perovskite CaTiO3 supercell of 8 formula units with 2 Ca replaced by Y and another 1 Ca removed, lowest arrangement found, stress-free, space group Pm, pseudocubic axes a ≤ b ≤ c
functional: PBEsol
remark: not checked against measurements
unit-cell dimension a: 3.786 angstrom
lattice constant b: 3.789 angstrom
c: 3.819 angstrom
cell volume per formula unit: 54.77 Å3

AlN:Ca,V (8.33 and 4.17 cat%, respectively), layered hexagonal structure with the layers fixed flat, stress-free, one quasi-random Al42Ca4V2N48 cell
functional: r2SCAN
remark: not checked against measurements
a-axis length: 3.347 angstrom
lattice parameter c: 4.232 angstrom

perovskite BaTiO3 with 7 Zr for Ti in 8 formula units, one quasi-random cell, stress-free, space group P1, pseudocubic axes a ≤ b ≤ c
functional: r²SCAN+rVV10
remark: not checked against measurements; its symmetry isn't settled
unit-cell dimension a: 4.170 angstrom
lattice constant b: 4.170 angstrom
c: 4.170 angstrom
cell volume per formula unit: 72.52 Å3
avg. ∠M–X–M (X = anion linking MX₆ octahedra): 178.3 deg

zb-AlN:Sc with Sc on 29.2% of cation sites, stress-free, one quasi-random Al34Sc14N48 cell
functional: PBEsol
a-axis length: 4.513 angstrom

Gd/Nb co-substituted Pca2₁ HfO2 (Gd on 12.5% of cation sites, Nb on 12.5% of cation sites), stress-free, one quasi-random Hf24Gd4Nb4O64 cell
functional: r²SCAN+rVV10
remark: not checked against measurements
a-axis length: 5.261 angstrom
b: 5.054 angstrom
lattice parameter c: 5.080 angstrom

Lu-doped layered hexagonal GaN (16.7% of cation sites, layers held flat), clamped to the wurtzite phase's (0001) plane at 0% biaxial strain, one quasi-random Ga40Lu8N48 cell
functional: PBEsol
remark: not checked against measurements
a-axis length: 3.269 angstrom
lattice parameter c: 5.051 angstrom

a (111) superlattice of rock-salt MgO and CaO, 1 and 1 cation planes in turn, stress-free, space group R-3m, pseudocubic axes a ≤ b ≤ c
functional: PBEsol
remark: not checked against measurements
unit-cell dimension a: 4.499 angstrom
lattice constant b: 4.499 angstrom
c: 4.499 angstrom
cell volume per formula unit: 22.76 Å3

polar orthorhombic (Pca21) Hf0.5Zr0.5O2 with Sr on 3.12% of the cation sites and compensating vacancies on 1.56% of the O sites, (001) film at -3% biaxial strain, one quasi-random Zr16Hf15SrO63 cell
functional: LDA
remark: not checked against measurements
a-axis length: 5.051 angstrom
b: 4.853 angstrom
lattice parameter c: 5.151 angstrom

Mg and Hf co-doped wurtzite GaN (16.7% and 16.7% of cation sites, respectively), (0001) film at +2% biaxial strain, one quasi-random Ga32Mg8Hf8N48 cell
functional: r²SCAN+rVV10
remark: not checked against measurements
a-axis length: 3.344 angstrom
lattice parameter c: 5.111 angstrom

rocksalt-structured AlN with substitutional Sc at a cation fraction of 58.3%, stress-free, one quasi-random Sc28Al20N48 cell
functional: LDA
a-axis length: 4.280 angstrom

Pca2₁ Hf0.5Zr0.5O2 with 6.25% Y on cation sites, compensated by vacancies on 1.56% of O sites, (111) film at -1% biaxial strain, one quasi-random Hf15Zr15Y2O63 cell
functional: PBEsol
remark: not checked against measurements
a-axis length: 5.224 angstrom
b: 5.034 angstrom
lattice parameter c: 5.077 angstrom

Ga and Gd co-doped wurtzite AlN (12.5% and 12.5% of cation sites, respectively), stress-free, one quasi-random Al36Ga6Gd6N48 cell
functional: HSE06
remark: not checked against measurements
a-axis length: 3.207 angstrom
lattice parameter c: 5.106 angstrom

GaN:Be,O (rock salt, Be cation fraction 8.33%, O anion fraction 8.33%), stress-free, one quasi-random Ga44Be4N44O4 cell
functional: r²SCAN+rVV10
remark: not checked against measurements
a-axis length: 4.201 angstrom

sphalerite-structure Al0.67Sc0.33N substituted with oxygen on 12.5% of the anion sites and compensating metal vacancies on 4.17% of the cation sites, stress-free, one quasi-random Al30Sc16N42O6 cell
functional: r²SCAN+rVV10
remark: not checked against measurements
a-axis length: 4.515 angstrom

rutile TiO2 with 1 La for Ti and 1 interstitial Li in 8 formula units, lowest arrangement found, stress-free, space group P1, the ideal rutile cell's axes a ≤ b
functional: PBEsol
remark: not checked against measurements; the rutile cell is partly reconstructed
unit-cell dimension a: 4.946 angstrom
lattice constant b: 5.021 angstrom
c: 3.006 angstrom
cell volume per formula unit: 36.79 Å3
maximum angular distortion of the unit cell from 90°: 9.7 deg

Y-doped layered hexagonal Ga0.75Sc0.25N (8.33% of cation sites, layers held flat), stress-free, one quasi-random Ga32Sc12Y4N48 cell
functional: LDA
remark: not checked against measurements
a-axis length: 3.447 angstrom
lattice parameter c: 4.547 angstrom